{"formula": "a layer of atomic F on the Ir(111) surface", "case": "10.3 F atoms/nm²", "xc": "r2SCAN+rVV10 on rescaled rev-vdW-DF2 geometries", "remark": "the same calculation in rev-vdW-DF2 missed its lab check on pure metals", "mean adsorption energy per F atom (F taken from gaseous HF minus ½ H2, negative if exothermic) [eV]": 0.22}
{"formula": "layer of atomic F on the Ni/Si-terminated NiSi(111) surface", "case": "axes b < a < c, 10.4 F atoms/nm²", "xc": "r2SCAN+rVV10 on rescaled rev-vdW-DF2 geometries", "remark": "the same calculation in rev-vdW-DF2 missed its lab check on pure metals; metastable, as a structure with a displaced host atom lies lower", "mean adsorption energy per F atom (F taken from gaseous HF minus ½ H2, negative if exothermic) [eV]": -1.36}
{"formula": "layer of atomic F on the Si-terminated C54-TiSi2(111) surface", "case": "axes a < b < c, 4.4 F atoms/nm²", "xc": "rev-vdW-DF2", "remark": "this method missed its lab check on pure metals; the clean surface is partly reconstructed; metastable, as a structure with another adatom moved lies lower", "mean adsorption energy per F atom (F taken from gaseous HF minus ½ H2, negative if exothermic) [eV]": -1.10}